KLa2CuMo4O16 (P1); r²SCAN; E_f -2.47 eV atom⁻¹